According to DFT (PBEsol), trigonal CdMgSSe (P3m1, #156) has a volume per atom of 25 Å³/atom.